Relaxed structures from a DFT study of Ni on Ga's site at the Ga core of the perfect 60° dislocation in GaP (F-43m)

They can include metastable forms and reference structures, such as a clean host or a free molecule. Learned potentials proposed many of the starting structures, and made any amorphous part.

The defect in the dipole's cell (Ga287NiP288, charge -1), relaxed in r2SCAN:
576
Lattice="18.2202 -18.9769 -0.8794 21.7806 18.9769 0.4988 0 0 15.4207" pbc="T T T"
P 23.839 -0.386 -0.179
Ga 25.974 0.508 -0.194
P 22.128 -3.549 0.012
Ga 17.616 -2.767 -0.008
Ga 24.347 -2.732 0.022
P 20.068 -6.715 0.147
Ga 22.286 -5.92 0.131
P 15.467 -3.609 0.07
P 19.853 -16.209 0.184
Ga 15.492 -15.419 0.235
Ga 22.142 -15.412 0.187
P 22.298 -13.037 0.215
Ga 24.572 -12.274 0.237
Ga 17.86 -12.249 0.238
P 17.903 -9.886 0.241
P 24.622 -9.875 0.217
Ga 20.119 -9.083 0.203
P 26.881 -6.638 0.199
Ga 15.626 -5.958 0.2
P 29.169 -3.276 0.194
P 15.644 -13.059 0.291
Ga 13.506 -9.133 0.348
Ga 26.876 -9.063 0.259
Ga 29.134 -5.738 0.264
P 10.659 -0.667 0.265
P 13.46 -6.803 0.354
Ga 11.182 -2.937 0.38
P 11.308 -9.917 0.466
Ga 31.625 -2.614 0.468
Ga 9.099 -6.147 0.577
P 38.891 -0.419 0.625
Ga 34.545 0.422 0.647
P 6.879 -6.808 0.678
P 9.093 -3.856 0.7
P 32.241 -0.295 0.673
Ga 4.982 -2.754 0.836
P 35.05 2.758 0.788
Ga 30.802 3.778 0.875
Ga 33.076 6.743 0.898
P 5.52 -0.433 1.031
Ga 7.869 0.296 1.042
Ga 1.172 0.421 1.002
P 28.617 2.912 1.026
P 30.845 6.076 0.984
P 8.491 2.63 1.108
Ga 26.532 6.722 1.088
Ga 28.657 9.85 1.096
Ga 10.913 3.32 1.238
P 10.881 5.778 1.219
P 13.132 9.089 1.242
P 26.465 9.071 1.184
P 24.339 5.947 1.322
Ga 13.127 6.662 1.292
P 19.875 9.079 1.336
Ga 15.389 9.88 1.311
Ga 22.093 9.883 1.306
P 22.146 12.246 1.333
P 15.45 12.273 1.312
Ga 24.364 13.06 1.289
P 15.63 2.729 1.424
Ga 24.496 3.598 1.395
P 17.696 5.915 1.372
Ga 19.916 6.712 1.368
Ga 17.722 13.037 1.352
P 17.917 15.406 1.407
P 24.534 15.418 1.369
Ga 20.203 16.214 1.414
P 13.864 -0.511 1.505
P 22.337 2.753 1.48
Ga 17.848 3.544 1.457
Ga 16.013 0.37 1.607
P 20.519 -0.419 1.705
Ga 22.686 0.408 1.704
P 27.148 -0.355 1.764
P 18.757 -3.571 1.941
Ga 20.945 -2.766 1.912
P 25.571 -3.512 1.993
Ga 14.344 -2.813 1.979
Ga 29.062 0.867 1.965
P 16.536 -16.232 2.147
Ga 18.782 -15.407 2.118
Ga 21.19 -12.245 2.143
P 21.239 -9.873 2.133
Ga 23.48 -9.087 2.134
P 16.74 -6.743 2.128
P 23.444 -6.706 2.075
Ga 18.93 -5.932 2.066
Ga 25.68 -5.891 2.103
Ga 27.827 -2.65 2.057
P 18.948 -13.042 2.158
Ga 14.578 -12.247 2.228
P 27.997 -9.911 2.206
Ga 16.798 -9.097 2.171
P 30.265 -6.607 2.221
P 14.602 -9.906 2.261
Ga 12.365 -6.039 2.298
P 12.254 -3.718 2.287
Ga 10.213 -9.172 2.417
Ga 32.556 -5.878 2.355
P 32.715 -3.491 2.4
P 10.196 -6.865 2.479
Ga 35.062 -2.749 2.46
Ga 5.843 -5.982 2.629
P 35.57 -0.414 2.566
Ga 37.856 0.401 2.561
P 5.931 -3.641 2.736
Ga 8.143 -2.979 2.668
Ga 31.347 0.663 2.654
Ga 34.044 3.639 2.713
P 31.829 2.959 2.798
P 34.152 5.965 2.806
P 2.207 -0.399 2.924
Ga 29.779 6.812 2.945
P 8.761 -0.709 2.994
Ga 4.499 0.41 2.955
P 5.012 2.751 2.991
Ga 7.365 3.475 3.029
Ga 27.636 3.727 3.013
P 29.763 9.126 3.009
P 7.466 5.875 3.051
P 27.59 6.044 3.066
Ga 9.751 6.631 3.125
Ga 12.008 9.933 3.149
Ga 25.39 9.88 3.127
P 12.175 2.612 3.205
P 14.304 5.889 3.243
Ga 23.234 6.736 3.244
P 16.519 9.081 3.247
P 23.185 9.09 3.227
P 25.416 12.23 3.192
Ga 12.62 0.24 3.324
Ga 14.413 3.497 3.312
P 21.04 5.923 3.302
Ga 16.544 6.697 3.286
Ga 18.761 9.868 3.263
P 18.824 12.239 3.276
Ga 21.065 13.042 3.269
P 21.261 15.406 3.331
Ga 23.509 16.238 3.31
P 19.012 2.752 3.411
P 25.556 2.799 3.355
Ga 21.204 3.563 3.39
P 17.192 -0.425 3.583
Ga 19.366 0.396 3.593
Ga 25.976 0.477 3.633
P 23.843 -0.416 3.668
Ga 17.617 -2.766 3.847
P 15.467 -3.606 3.925
P 22.118 -3.565 3.869
Ga 24.335 -2.756 3.878
P 19.855 -16.21 4.036
Ga 22.143 -15.413 4.041
P 20.062 -6.722 4.002
Ga 22.28 -5.932 3.987
Ga 15.482 -15.419 4.077
P 15.639 -13.06 4.141
P 22.298 -13.038 4.07
Ga 17.856 -12.251 4.09
Ga 24.571 -12.276 4.092
P 17.899 -9.889 4.094
P 24.62 -9.878 4.072
Ga 20.115 -9.089 4.057
Ga 26.875 -9.068 4.115
P 26.878 -6.645 4.055
Ga 15.63 -5.955 4.055
Ga 29.133 -5.75 4.122
P 29.167 -3.292 4.051
P 10.659 -0.663 4.119
Ga 13.517 -9.125 4.205
P 13.465 -6.795 4.21
Ga 11.183 -2.933 4.236
P 11.321 -9.902 4.323
Ga 31.627 -2.63 4.324
Ga 9.103 -6.139 4.433
P 6.881 -6.793 4.536
P 38.894 -0.42 4.479
P 32.255 -0.312 4.546
Ga 34.558 0.423 4.506
P 9.095 -3.849 4.557
P 35.033 2.762 4.622
Ga 4.982 -2.755 4.689
Ga 30.887 3.801 4.784
Ga 33.106 6.761 4.76
P 5.519 -0.433 4.885
Ga 7.868 0.296 4.896
Ga 1.173 0.42 4.857
P 28.733 2.994 4.944
P 30.883 6.099 4.852
P 8.491 2.631 4.963
Ga 26.501 6.79 5.018
Ga 28.665 9.868 4.959
Ga 10.915 3.321 5.094
P 10.881 5.778 5.075
Ga 13.127 6.662 5.148
P 13.132 9.089 5.098
P 26.46 9.118 5.053
Ga 24.366 13.057 5.135
P 17.696 5.916 5.228
P 24.334 5.948 5.173
Ga 19.915 6.712 5.224
P 19.875 9.08 5.191
Ga 15.389 9.879 5.166
Ga 22.093 9.884 5.161
P 22.146 12.246 5.187
P 15.451 12.271 5.167
Ga 17.723 13.036 5.207
P 24.535 15.416 5.22
P 15.629 2.73 5.281
P 22.313 2.751 5.343
Ga 17.846 3.545 5.315
Ga 24.462 3.598 5.268
P 17.919 15.404 5.262
Ga 20.205 16.214 5.269
P 13.863 -0.509 5.361
Ga 16.013 0.371 5.464
P 20.528 -0.42 5.558
P 27.157 -0.334 5.61
Ga 22.699 0.405 5.555
P 18.757 -3.571 5.797
P 25.574 -3.508 5.848
Ga 14.346 -2.81 5.834
Ga 20.945 -2.768 5.768
Ga 29.074 0.877 5.824
P 23.446 -6.705 5.93
Ga 18.932 -5.931 5.922
Ga 27.831 -2.646 5.909
P 16.536 -16.23 5.99
Ga 18.782 -15.406 5.967
P 18.948 -13.041 6.011
Ga 21.189 -12.245 5.997
P 21.239 -9.873 5.987
Ga 16.804 -9.094 6.028
Ga 23.48 -9.086 5.989
P 16.742 -6.741 5.984
Ga 25.683 -5.89 5.959
Ga 14.592 -12.242 6.086
P 14.61 -9.902 6.118
P 27.996 -9.912 6.062
P 30.265 -6.611 6.08
P 12.255 -3.713 6.143
Ga 12.369 -6.033 6.154
Ga 32.557 -5.883 6.211
Ga 10.223 -9.164 6.274
P 10.2 -6.858 6.335
P 32.717 -3.498 6.258
Ga 35.064 -2.751 6.315
P 35.58 -0.416 6.422
Ga 37.862 0.402 6.415
Ga 5.844 -5.973 6.488
Ga 8.143 -2.974 6.524
Ga 31.367 0.687 6.515
P 5.932 -3.634 6.592
Ga 34.095 3.641 6.583
P 31.897 2.962 6.678
P 34.17 5.97 6.666
P 8.762 -0.706 6.849
P 2.204 -0.401 6.78
Ga 4.498 0.408 6.811
P 5.01 2.75 6.847
Ga 29.8 6.829 6.806
Ga 7.364 3.474 6.885
Ga 27.656 3.757 6.903
P 7.465 5.874 6.907
P 27.604 6.069 6.938
P 29.77 9.139 6.868
Ga 9.75 6.63 6.982
Ga 12.008 9.931 7.006
Ga 25.378 9.912 6.994
P 12.179 2.615 7.062
P 14.306 5.89 7.1
Ga 16.547 6.698 7.144
Ga 23.233 6.737 7.104
P 16.52 9.081 7.104
P 23.185 9.093 7.082
Ga 18.762 9.868 7.12
P 18.825 12.24 7.133
P 25.412 12.252 7.05
Ga 21.067 13.042 7.125
Ga 12.621 0.242 7.18
P 25.577 2.808 7.198
Ga 14.418 3.499 7.171
P 21.04 5.923 7.158
P 21.261 15.406 7.188
Ga 23.51 16.234 7.165
P 19.009 2.751 7.272
Ga 21.196 3.562 7.257
P 17.197 -0.423 7.438
Ga 19.373 0.396 7.447
P 23.86 -0.407 7.523
Ga 25.996 0.487 7.503
P 22.123 -3.559 7.724
Ga 17.619 -2.765 7.703
Ga 24.341 -2.749 7.736
Ga 22.284 -5.927 7.843
P 15.469 -3.604 7.781
P 19.848 -16.209 7.891
Ga 15.512 -15.418 7.935
Ga 22.139 -15.413 7.896
P 22.296 -13.038 7.925
Ga 24.57 -12.275 7.948
Ga 17.863 -12.248 7.947
P 24.62 -9.877 7.928
Ga 20.119 -9.085 7.913
P 20.066 -6.719 7.858
P 26.879 -6.642 7.911
Ga 15.633 -5.952 7.911
P 29.167 -3.284 7.906
P 15.65 -13.058 7.999
P 17.904 -9.886 7.951
Ga 26.875 -9.066 7.971
Ga 29.133 -5.745 7.978
P 10.659 -0.659 7.976
Ga 13.522 -9.121 8.061
P 13.468 -6.792 8.065
Ga 11.184 -2.928 8.092
P 11.327 -9.898 8.179
Ga 31.629 -2.629 8.178
Ga 9.105 -6.134 8.29
P 38.887 -0.416 8.34
P 6.883 -6.786 8.392
P 9.096 -3.845 8.412
P 32.26 -0.315 8.397
Ga 34.565 0.419 8.361
Ga 4.983 -2.753 8.547
P 35.079 2.754 8.481
Ga 30.909 3.807 8.64
Ga 33.117 6.765 8.616
P 5.52 -0.432 8.741
Ga 1.169 0.42 8.714
P 30.895 6.105 8.709
Ga 7.87 0.296 8.753
P 8.49 2.631 8.819
P 28.753 3.013 8.808
Ga 28.668 9.876 8.819
Ga 10.914 3.321 8.949
P 10.881 5.778 8.93
Ga 26.498 6.821 8.882
P 26.457 9.142 8.907
P 24.341 5.954 9.028
Ga 13.127 6.663 9.005
P 13.132 9.089 8.955
P 19.877 9.079 9.048
Ga 15.389 9.88 9.023
Ga 22.094 9.884 9.02
P 22.147 12.246 9.044
P 15.45 12.273 9.026
Ga 24.365 13.061 9
P 15.638 2.732 9.143
Ga 24.485 3.604 9.13
P 17.701 5.916 9.086
Ga 19.921 6.711 9.083
Ga 17.723 13.038 9.063
P 17.916 15.408 9.12
P 24.535 15.419 9.079
Ga 20.203 16.216 9.125
P 13.866 -0.507 9.216
P 22.333 2.757 9.2
Ga 17.86 3.546 9.182
Ga 16.017 0.373 9.319
P 20.536 -0.415 9.412
Ga 22.709 0.41 9.414
P 27.172 -0.312 9.486
Ga 20.949 -2.763 9.624
P 18.761 -3.567 9.652
P 25.58 -3.497 9.705
Ga 14.347 -2.808 9.69
Ga 18.784 -15.406 9.829
P 21.242 -9.87 9.844
Ga 23.482 -9.082 9.845
P 16.745 -6.738 9.84
P 23.449 -6.699 9.786
Ga 18.935 -5.927 9.778
Ga 25.686 -5.881 9.815
Ga 27.836 -2.626 9.767
Ga 29.074 0.918 9.761
P 16.538 -16.23 9.859
P 18.95 -13.041 9.869
Ga 14.597 -12.239 9.942
Ga 21.191 -12.243 9.854
P 27.996 -9.91 9.918
Ga 16.807 -9.091 9.884
P 30.264 -6.605 9.936
P 14.613 -9.899 9.974
Ga 12.37 -6.032 10.009
P 12.257 -3.712 9.998
Ga 10.224 -9.16 10.129
Ga 32.555 -5.876 10.068
P 32.711 -3.489 10.119
P 10.202 -6.855 10.19
Ga 35.058 -2.747 10.174
Ga 5.844 -5.975 10.347
P 35.559 -0.41 10.293
Ga 37.85 0.404 10.278
P 5.931 -3.635 10.45
Ga 8.143 -2.976 10.381
Ga 31.373 0.685 10.363
Ga 34.131 3.643 10.427
P 31.947 2.95 10.505
P 34.178 5.971 10.522
P 2.206 -0.399 10.635
P 8.761 -0.707 10.706
Ga 4.499 0.41 10.667
P 5.009 2.751 10.702
Ga 7.363 3.475 10.74
Ga 27.672 3.813 10.749
Ga 29.801 6.832 10.662
P 29.773 9.143 10.724
P 7.464 5.875 10.762
P 27.595 6.113 10.792
Ga 9.75 6.632 10.837
P 12.176 2.613 10.916
P 23.187 9.091 10.94
Ga 12.007 9.935 10.862
Ga 25.384 9.901 10.865
P 25.413 12.246 10.911
Ga 12.62 0.24 11.034
Ga 14.414 3.497 11.024
P 14.305 5.889 10.954
P 21.05 5.922 11.017
Ga 16.545 6.698 10.998
Ga 23.243 6.736 10.965
P 16.52 9.081 10.958
Ga 18.762 9.869 10.975
P 18.825 12.24 10.988
Ga 21.066 13.043 10.981
P 21.26 15.407 11.042
Ga 23.509 16.237 11.022
P 19.043 2.757 11.138
P 25.61 2.826 11.062
Ga 21.246 3.564 11.133
P 17.2 -0.42 11.292
Ga 19.378 0.4 11.301
P 23.867 -0.392 11.382
Ga 26.009 0.501 11.382
P 15.47 -3.603 11.636
P 22.129 -3.552 11.579
Ga 17.62 -2.762 11.558
Ga 24.346 -2.733 11.591
P 20.069 -6.715 11.713
Ga 22.287 -5.92 11.698
P 19.852 -16.209 11.75
Ga 15.498 -15.42 11.802
Ga 22.141 -15.411 11.753
P 22.298 -13.037 11.782
Ga 24.571 -12.273 11.803
Ga 17.861 -12.248 11.804
P 17.904 -9.886 11.807
P 24.622 -9.874 11.784
Ga 20.12 -9.083 11.769
Ga 26.875 -9.062 11.827
P 26.88 -6.636 11.767
Ga 15.633 -5.952 11.767
Ga 29.131 -5.735 11.834
P 29.165 -3.273 11.764
P 10.659 -0.662 11.831
P 15.646 -13.059 11.859
Ga 13.52 -9.122 11.916
P 13.467 -6.794 11.92
Ga 11.183 -2.932 11.948
P 11.324 -9.9 12.034
Ga 31.616 -2.612 12.037
Ga 9.104 -6.138 12.146
P 6.883 -6.792 12.25
P 38.892 -0.418 12.192
Ga 34.524 0.424 12.233
P 9.095 -3.849 12.269
P 32.205 -0.293 12.283
Ga 4.982 -2.753 12.402
P 35.057 2.757 12.355
Ga 30.959 3.79 12.447
Ga 33.11 6.765 12.468
P 5.519 -0.432 12.597
Ga 7.868 0.296 12.609
Ga 1.172 0.421 12.568
P 28.797 3.083 12.604
P 30.894 6.09 12.558
P 8.489 2.631 12.674
Ga 28.664 9.87 12.678
Ga 10.912 3.32 12.804
P 10.881 5.778 12.785
Ga 26.534 6.791 12.792
P 13.132 9.09 12.808
P 26.463 9.121 12.776
P 17.698 5.915 12.938
P 24.353 5.962 12.889
Ga 13.126 6.663 12.858
Ga 19.918 6.711 12.936
P 19.876 9.079 12.902
Ga 15.389 9.881 12.877
Ga 22.094 9.883 12.876
P 22.146 12.246 12.899
P 15.451 12.273 12.879
Ga 17.723 13.038 12.918
Ga 24.364 13.06 12.856
P 24.534 15.419 12.934
P 15.631 2.728 12.991
Ga 17.85 3.543 13.026
Ga 24.608 3.627 13.041
P 17.917 15.406 12.974
Ga 20.203 16.215 12.98
P 13.863 -0.514 13.071
P 22.417 2.773 13.086
Ga 16.013 0.368 13.172
P 20.537 -0.406 13.267
Ga 22.71 0.419 13.267
P 27.174 -0.265 13.361
P 18.763 -3.564 13.507
Ga 14.342 -2.817 13.545
Ga 20.951 -2.756 13.477
P 23.454 -6.692 13.641
Ga 18.935 -5.925 13.632
P 25.592 -3.476 13.559
Ga 27.845 -2.578 13.622
P 16.537 -16.231 13.717
Ga 18.783 -15.405 13.686
P 18.951 -13.039 13.725
Ga 21.192 -12.241 13.709
P 21.244 -9.867 13.699
Ga 16.804 -9.092 13.739
Ga 23.485 -9.077 13.701
P 16.745 -6.738 13.694
Ga 25.691 -5.866 13.67
Ga 14.588 -12.24 13.799
P 14.609 -9.9 13.829
P 27.997 -9.91 13.772
P 30.265 -6.606 13.788
Ga 28.93 1.16 13.801
Ga 12.357 -6.049 13.864
Ga 32.556 -5.875 13.921
P 12.251 -3.726 13.853
Ga 10.193 -9.198 13.982
P 10.186 -6.884 14.045
P 32.712 -3.49 13.968
Ga 35.059 -2.749 14.026
P 35.571 -0.414 14.135
Ga 37.856 0.403 14.127
Ga 5.843 -5.976 14.201
Ga 8.142 -2.976 14.236
Ga 31.266 0.718 14.235
P 5.931 -3.637 14.304
Ga 34.093 3.647 14.3
P 31.895 2.968 14.386
P 34.166 5.973 14.379
P 2.206 -0.4 14.49
Ga 4.498 0.41 14.522
Ni 27.807 3.551 14.546
Ga 29.709 6.738 14.491
P 8.761 -0.709 14.561
P 5.011 2.751 14.557
Ga 7.364 3.475 14.595
P 27.567 5.786 14.603
P 7.465 5.875 14.617
P 29.741 9.074 14.571
Ga 9.75 6.632 14.691
Ga 12.008 9.935 14.715
Ga 25.385 9.902 14.717
P 12.175 2.611 14.77
P 14.304 5.889 14.808
Ga 23.238 6.733 14.818
P 16.519 9.081 14.813
P 23.186 9.09 14.795
Ga 18.761 9.868 14.829
P 18.824 12.24 14.842
P 25.412 12.246 14.767
Ga 21.066 13.042 14.836
Ga 12.619 0.238 14.889
Ga 14.413 3.496 14.877
P 21.042 5.923 14.868
Ga 16.545 6.698 14.851
P 21.26 15.406 14.897
Ga 23.509 16.236 14.877
P 19.019 2.752 14.976
P 25.803 2.875 14.999
Ga 21.213 3.561 14.96
P 17.195 -0.425 15.146
Ga 19.37 0.397 15.154
